crystal, space group, method, computed bandgap energy [eV], experiment
Tl2S, "P-3m1, #164", vdW-DF-cx, 0.0, Tl2S (R-3): band gap = 1.2 eV